crystal; space group; system; functional; remark; result
La2Y3ScTe6; C2/m; -; r²SCAN; -; "near-Fermi-level density of states (DOS, window half-width ≈ 0.4 eV) 0.698 states/eV per atom; polycrystalline shear modulus in the Voigt-Reuss-Hill approximation 24.48 GPa; Hill-averaged Young's modulus 64.95 GPa; ν (Hill average) 0.327"
SrWGaO5 (strontium tungsten gallium oxide); C2/c; (110) slab, 10.3 Å slab; PBEsol; -; near-Fermi-level density of states (DOS, window half-width ≈ 0.2 eV) 0.270 states/eV per atom
GaAl2P3; P63mc; neutral P vacancy (next to 3 Al and 1 Ga), 36-atom cell, from the pure elements; HSE06; doubtful: it includes the strain energy of another functional's geometry; defect formation enthalpy ΔH_f 4.59 eV
GeNiSiTi; Pmn2_1; -; vdW-DF-cx; doubtful: it includes the strain energy of another functional's geometry; E_f -0.43 eV atom⁻¹
AlHRbSb; R3m; neutral vacant H site, calculated in a cell of 32 atoms; DSH; -; "computed largest E_g near the Fermi energy 1.142 eV; computed highest occupied to lowest unoccupied eigenvalue gap 1.142 eV; M_tot per cell 1 Bohr magnetons; max. atomic spin moment m_s 0.205 Bohr magnetons"
tantalum disilicide (TaSi2); P3_212; Co substitutional on Si, 1 in every 18 substituted; MACE-MPA-0 (machine-learned potential); -; energy of substitution 0.81 eV
MgLa3Al intermetallic; -; (001) thin film, film thickness ca. 11 Å, Miller indices {110} in the underlying tetragonal lattice, Sm substitution at the outermost La positions; PBEsol; -; WF 3.16 eV
GaSe2 (gallium selenide); P-1; two-dimensional structure, 4 layers thick; TPSS; -; conduction band minimum below the vacuum level 4.09 eV